Calculated properties

formula; symmetry; case; theory; remark; result; experiment
H1 Hf3 O8 Sr3; I4/mcm, no. 140; middle pair; HSE06; doubtful: it includes the strain energy of another functional's geometry; interaction energy of the pair (negative for attraction) -0.549 eV; -
chalcopyrite CdSnP2; -; Se at the P position, 1 in 16; PBEsol; -; "calculated widest gap near the Fermi level 0.231 eV; calculated gap between filled and empty levels 0.000 eV"; undoped CdSnP2 (I-42d): band gap 1.23 eV (77 K, direct, A transition, photoluminescence)
Ni2 Ru1 W1; I-4m2, no. 119; (100) face, 7.4 Å film; r2SCAN; -; work function 4.72 eV; -
Al3 As1 In3 P5; P1, no. 1; Si at the In position (site 2 of 3), 1 in 6; r2SCAN; doubtful; "net spin moment of the cell 0.444 μB; largest spin moment on one atom 0.075 μB"; -
Al1 Ni1 Rh1 Y2; Imm2, no. 44; (100) face, 6.2 Å film; r2SCAN; -; "mean distance to the nearest neighbour 2.575 Å; distance between the film's outermost nuclei 4.191 Å; shortest distance between two atoms 2.397 Å"; -
Ba1 Ga2 In2; I4/mmm, no. 139; -; MACE-MPA-0 (machine-learned potential); without LO-TO splitting; top optical phonon 185 cm⁻¹; -
Al2 Ti1; Pmmn, no. 59; (010) face, 7.5 Å film; LDA; -; density of states within about 0.2 eV of the Fermi level 0.808 states/eV per atom; -
Se1 Zr1; Cmcm, no. 63; -; SevenNet-0 (machine-learned potential); -; bulk modulus 93 GPa; -